formula; symmetry; system; theory; remark; result
amorphous AlN; -; one Ar atom, at one cell's lowest site, centred 1.45 Å from the nearest atom of the undisturbed glass, closest contact Ar to Al 2.47 Å, at rest; r2SCAN+rVV10; "a learned potential made the glass; bonds of the glass change; counted from a lower form of the glass"; "harmonic wavenumber of the guest with the glass held still (highest mode) 260 cm-1; harmonic wavenumber of the guest with the glass held still (2nd highest mode) 220 cm-1; harmonic wavenumber of the guest with the glass held still (3rd highest mode) 180 cm-1"
low-density amorphous InGaZnO4 (5.24 g/cm³); -; "O atom (bonded to 1 Ga and 2 Zn; 3.43 Å from the defect) at interstitial H (charge -1; as a hydroxyl; nearest metals Ga at 2.5 Å, Zn at 2.5 Å, In at 2.7 Å, Zn at 3.0 Å and In at 3.1 Å)"; LAK on r2SCAN geometries; "such values missed their lab check; a learned potential made the glass; it may ionize in a larger cell; metals trap two of the electrons, and in HSE06 such forms are almost never as stable as charge +1; includes a lasting rearrangement of the glass"; quadrupole coupling C_Q of ¹⁷O 4.67 MHz
gas-phase dissociative electron attachment e⁻ + AlH(NEtMe2) → AlH⁻ + NEtMe2; -; -; B2GP-PLYP-D3(BJ)//ωB97X-D3(BJ); not checked against measurements; thermochemical threshold energy at 0 K 0.62 eV
(0001)-oriented β-Si3N4 with surface concentrations of 6.0 × 10¹⁴ NH2/cm² and 6.0 × 10¹⁴ NH/cm²; -; "N atom (in C4H13N2Si; bonded to 2 C and Si; one of 2 alike) of the adsorbed product of the step N-H* + SiH(NMe2)3 → N-SiH(NMe2)2* + HNMe2, coverage 0.67 per nm²"; r2SCAN ΔSCF on r2SCAN+rVV10 geometries; "not checked against measurements; the product may have lower forms"; "core-level N 1s binding-energy shift (relative to N bonded to 2 C and Si in gaseous SiH(NMe2)3) -1.09 eV; initial-state part of the N 1s shift (relative to N bonded to 2 C and Si in gaseous SiH(NMe2)3) -0.25 eV; final-state (screening) part of the N 1s shift (relative to N bonded to 2 C and Si in gaseous SiH(NMe2)3) -0.84 eV"
surface dissociation step Ti(NH3)I2* + * → Ti(NH2)I2* + H* on N/Ti-terminated TiN(100); -; -; r2SCAN+rVV10//rev-vdW-DF2; this method puts whole depositions too far uphill; reaction energy (each species adsorbed separately) -0.64 eV
ruthenium (Ru); -; diffusion of the Cu_{Ru}-V_{Ru} complex, path: the lowest for long-range travel; RPBE; the same calculation in PBEsol missed its lab check; "lowest principal value of the saddle's elastic dipole less the ground state's orientation average (positive if it expands the crystal) -1.0 eV; middle principal value of the saddle's elastic dipole less the ground state's orientation average (positive if it expands the crystal) -0.1 eV; highest principal value of the saddle's elastic dipole less the ground state's orientation average (positive if it expands the crystal) 11.0 eV"
CH3N* dissociation to CH3* + N* on Si-terminated PtSi(011) (cell axes ordered b < a < c); -; -; optB88-vdW//rev-vdW-DF2; "the same calculation in rev-vdW-DF2 missed its lab check; the surface itself rearranges"; activation barrier from the adsorbed reactant 2.39 eV
reaction Ir(C2H4)2(Cp)* → Ir(C2H4)(Cp)* + C2H4* on Al/Ir-terminated IrAl(110); -; -; harmonic transition-state theory on r2SCAN+rVV10//rev-vdW-DF2; "the same calculation in rev-vdW-DF2 missed its lab check on barriers; only an estimate, as no saddle converged"; "log10 of the forward rate constant in s⁻¹ (200 °C) -6.8; log10 of the forward rate constant in s⁻¹ (300 °C) -3.0; log10 of the forward rate constant in s⁻¹ (400 °C) -0.4; log10 of the backward rate constant in s⁻¹ (300 °C, per site at unit coverages) -25.2; log10 of the reaction probability per collision from the gas (300 °C) -13.6"
Ta(NH3)Br* → TaBr* + NH3* on TaN(10-11) (ε phase, N-term.); -; -; r2SCAN+rVV10//rev-vdW-DF2; this method puts whole depositions too far uphill; reaction energy (each species adsorbed separately) -0.38 eV
amorphous In-Ga-Zn oxide (In:Ga:Zn = 5:1:3); -; "In atom (neighbours O at 2.06, 2.15, 2.18, 2.20 and 2.23 Å; nearest metal Zn at 2.95 Å; 3.83 Å from the defect) at interstitial H (charge +1; as a hydroxyl; nearest metals Zn at 2.3 Å, In at 2.6 Å, In at 2.7 Å, In at 2.8 Å and In at 2.9 Å)"; LAK on r2SCAN geometries; "such values missed their lab check, which had only other elements; a learned potential made the glass"; "quadrupole coupling C_Q of ¹¹⁵In 308 MHz; field-gradient asymmetry η 0.68"
CH_Se substitutional complex in monolayer 1T-PtSe2 without substrate; -; -; r2SCAN+rVV10 + SOC; such values missed their lab check; "transition level above valence band (+1/0) -0.34 eV; transition level below conduction band (+1/0) 1.73 eV; transition level relative to the vacuum level (+1/0) -6.09 eV; transition level above valence band (0/-1) 0.54 eV; transition level below conduction band (0/-1) 0.85 eV; transition level relative to the vacuum level (0/-1) -5.21 eV"
amorphous indium gallium zinc oxide with an atomic ratio of In:Ga:Zn = 1:1:2; -; "Zn atom (bonded to 4 O; 3.22 Å from the defect) at an O vacancy holding one H (charge +1; as H on metal; the missing O was bonded to 2 In and 2 Zn; nearest metals In at 1.9 Å, Zn at 2.5 Å, In at 2.6 Å, Zn at 3.0 Å and Zn at 3.4 Å)"; DFT (r2SCAN); "not checked against measurements; a learned potential made the glass; without the cell's charged background, about 0.2 eV higher per unit of positive charge; with the core hole its sign may differ"; "initial-state Zn 1s binding-energy shift (relative to its element's mean in the defect-free film) -0.26 eV; initial-state Zn 1s binding-energy shift (relative to the same atom without the defect) -0.19 eV"
surface dissociation step Al(C2H5)F2* + * → Al(C2H5)F* + F* on Al/Rh-terminated RhAl(110); -; -; harmonic transition-state theory on optB88-vdW//rev-vdW-DF2; the same calculation in rev-vdW-DF2 missed its lab check on barriers; "log10 of the forward rate constant in s⁻¹ (200 °C) 6.6; log10 of the forward rate constant in s⁻¹ (300 °C) 7.8; log10 of the forward rate constant in s⁻¹ (400 °C) 8.6; log10 of the backward rate constant in s⁻¹ (300 °C, per site at unit coverages) 11.8; log10 of the reaction probability per collision from the gas (300 °C) 0.0"
surface-bound SiCl2F2 on silicon-terminated C54-TiSi2(111); -; -; optB88-vdW//rev-vdW-DF2; the same calculation in rev-vdW-DF2 missed its lab check; "adsorption energy (negative if bound) -0.41 eV; formation energy (against HF(g), SiH4(g), HCl(g) and H2(g)) -4.70 eV"
AlCl3 adsorbed on Al-terminated RuAl(100) precovered with 3.1 (Cp) per nm²; -; 1.61 nm² cell; r2SCAN+rVV10//rev-vdW-DF2; "the same calculation in rev-vdW-DF2 missed its lab check on clean surfaces; an adsorbed state may be short-lived; the clean surface's cell may differ in width; it binds differently on the clean surface"; change in adsorption energy from the clean surface (positive if weaker) 1.26 eV
gallium arsenide (GaAs); -; substitutional tin impurity at the arsenic site, charge -1, no free-carrier scattering, 1e20 defects/cm³; PBEsol (partly with r2SCAN force constants) + T-matrix and Boltzmann transport; "the same calculation in r2SCAN missed its lab check on dopants that give free carriers; the defect's scattering is probably a little low"; "mean phonon-defect scattering rate (0.5 THz) 0.018 ns⁻¹; mean phonon-defect scattering rate (1 THz) 0.46 ns⁻¹; mean phonon-defect scattering rate (1.5 THz) 14 ns⁻¹; mean phonon-defect scattering rate (2 THz) 75 ns⁻¹; mean phonon-defect scattering rate (3 THz) 43 ns⁻¹; mean phonon-defect scattering rate (4 THz) 3.2 ns⁻¹"
polar orthorhombic (Pca21) HfO2 with Ca on 3.12% of the cation sites and compensating vacancies on 1.56% of the O sites; -; (111) film at +1% biaxial strain, one quasi-random Hf31CaO63 cell; r2SCAN+rVV10; -; "volume per cation site 33.67 Å³; mean polar displacement of the anions from their fluorite sites 0.268 Å; mean in-plane stress (positive if tensile) 3.7 GPa"
wurtzite-structure AlN containing 25 at.% zinc and 12.5 at.% vanadium relative to total cations; -; stress-free, one quasi-random Al30Zn12V6N48 cell; hybrid DFT (HSE06); not checked against measurements; "lattice constant a 3.154 Å; lattice constant c 5.051 Å"
an extra Au atom in hydrogenated amorphous silicon, with 10% H; -; charge +1, Fermi level at mid-gap, mean over cells' lowest sites; DFT (r2SCAN); "not checked against measurements; a learned potential made the glass; the glass settled further in some cells"; "solution energy (against bulk Au) -0.16 eV; solution energy (against a free Au atom) -3.59 eV"
organosilicate glass (SiCOH) with CH3/Si = 2/3 (Si27C18O45H54 model); -; one NH3 molecule, at one cell's lowest site, centred 3.16 Å from the nearest atom of the undisturbed glass, closest contact H to O 2.34 Å, at rest; r2SCAN+rVV10; the glass is a bond-switching model; "harmonic wavenumber of the guest with the glass held still (highest mode) 3550 cm-1; harmonic wavenumber of the guest with the glass held still (2nd highest mode) 3550 cm-1; harmonic wavenumber of the guest with the glass held still (3rd highest mode) 3430 cm-1; harmonic wavenumber of the guest with the glass held still (4th highest mode) 1650 cm-1; harmonic wavenumber of the guest with the glass held still (5th highest mode) 1640 cm-1; harmonic wavenumber of the guest with the glass held still (6th highest mode) 1070 cm-1"
gaseous MoCl(NMe2); -; name: chloro(dimethylamido)molybdenum; binary-encounter-Bethe (BEB) theory on Hartree-Fock orbitals with an ωB97M-V threshold; "not checked against measurements; Hartree-Fock's electronic state may differ from DFT's"; "total electron-impact ionization cross section at 50 eV 15.0 Å²; total electron-impact ionization cross section at 70 eV 15.8 Å²; total electron-impact ionization cross section at 100 eV 15.3 Å²; total electron-impact ionization cross section at 200 eV 12.1 Å²; total electron-impact ionization cross section at 500 eV 7.13 Å²; total electron-impact ionization cross section at 1000 eV 4.32 Å²"
amorphous SiO2 with 4.1 OH per nm²; -; "reaction O-H* + Ru(EtCp)2 → O-Ru(EtCp)* + EtCpH (Ru(EtCp)2 = bis(ethylcyclopentadienyl)ruthenium) at a full inhibitor layer of butyltrihydroxysilane (bound by Si(nBu)(OH)3 + H* → SiC4H11O2* + H2O; 2.8 per nm²), less one molecule per cell,, 1.45 nm² cell"; rev-vdW-DF2//r2SCAN+rVV10; "not checked against measurements; an unconfirmed saddle; one patch of a glass that a learned potential made; the slab has a lower form"; "transition-state energy (relative to the separated reactants) 1.15 eV; activation barrier (from the adsorbed state) 2.13 eV"
gaseous GeClI; -; name: chloroiodogermylene; ωB97M-V//ωB97X-D3(BJ); -; "I 5p share of the orbital emptied by vertical ionization 68 %; Ge 4s share of the orbital emptied by vertical ionization 11 %; Ge 4p share of the orbital emptied by vertical ionization 10 %; Cl 3p share of the orbital emptied by vertical ionization 9 %; root-mean-square radius of the orbital emptied by vertical ionization 2.1 Å"
Cu cluster with 3 atoms on Rh(111); -; unreacted with the surface; RPBE; the same calculation in r2SCAN+rVV10 missed its lab check; energy of the heaped or upright form less the flat-lying form 1.08 eV
O vacancy close to the interface of a HfO2/SiO2 gate stack on Si0.75Ge0.25(001) biaxially strained to match Si; -; 0.3 Å into the Si0.75Ge0.25 from interface 1, the upper (001) face of Si0.75Ge0.25 against SiO2, total charge +1, reaction: Si-H-Si → Si-Si + H on a nearby anion; HSE06 + transition-state theory with a kT/h prefactor; "one path at one site in one model; not checked against measurements"; "log10 of the zero-point-corrected forward rate per second (at 125 °C) -14.4; log10 of the zero-point-corrected forward rate per second (at 400 °C) -3.0"
CH2N* dissociation to HCN* + H* on Si-terminated IrSi(011) (cell axes ordered b < a < c); -; -; harmonic transition-state theory on rev-vdW-DF2; this method missed its lab check on barriers; "log10 of the forward rate constant in s⁻¹ (200 °C) 1.6; log10 of the forward rate constant in s⁻¹ (300 °C) 3.3; log10 of the forward rate constant in s⁻¹ (400 °C) 4.5; log10 of the backward rate constant in s⁻¹ (300 °C, per site at unit coverages) 3.8"
interstitial H in amorphous In-Ga-Zn oxide (In:Ga:Zn = 10:1:1); -; mean over sites, Fermi level at the conduction band minimum, against ½H2; HISS; "a learned potential made the glass; not checked against measurements"; "formation energy (charge +1) -0.98 eV; formation energy (charge -1, counting only the hydride at -1) 0.97 eV"
vanadium disilicide (VSi2); P6_222, No. 180; (10-10) facet, outer planes as cut: V2/Si/Si2/V at depths of 0.0/0.7/1.3/2.0 Å; rev-vdW-DF2; not checked against measurements; "surface energy (at mid-range chemical potentials) 3.38 J/m2; surface energy (Si-poor limit) 3.21 J/m2; surface energy (Si-rich limit) 3.55 J/m2"
AbC AcB-stacked antiparallel bilayer SnS2; -; sites lettered from the bottom, anions in capitals; optB86b-vdW; "not checked against measurements; sensitive to the choice of valence shells"; interlayer spacing between the facing atomic planes 2.950 Å
aqueous reaction of HF with the hydrogen-terminated Si10 cage that cleaves the SiH(OH)-Si bond at an edge site representing the (100) surface; -; 3 further explicit waters, etchant at 1 mol/L, associative path; r2SCAN-D4/SMD//B3LYP-D4; "this method missed its lab check; in ωB97M-V/SMD it lies below a neighboring minimum, so is no barrier from that side"; Gibbs energy of the first transition state relative to the separated reactants (Si-F forms and 2 H transfers, 25 °C) 45.6 kJ/mol
Co (0001), bare; -; "reaction Ru(EtCp)2 → C14H17Ru* + H* (by C-H scission; Ru(EtCp)2 = bis(ethylcyclopentadienyl)ruthenium) at a full inhibitor layer of aniline (bound by aniline → C6H6N* + ½ H2; 2.0 per nm²), less one molecule per cell,, 1.47 nm² cell"; r2SCAN+rVV10; "not checked against measurements; an unconfirmed saddle"; "transition-state energy (relative to the separated reactants) -0.70 eV; activation barrier (from the adsorbed state) 0.54 eV; shift of the transition-state energy by the inhibitor (inhibited less uninhibited surface, each at its best site) -0.09 eV"
tantalum disilicide (TaSi2); P6_222, No. 180; substitutional chlorine impurity at the silicon site; DFT (r2SCAN); -; "relaxation volume (243-site supercell) 3.8 Å³; distance from the defect atom to the nearest Ta atom 2.58 Å; displacement of the Cl defect atom from the center of its site 0.11 Å; Bader charge of the Cl defect atom -0.79 e"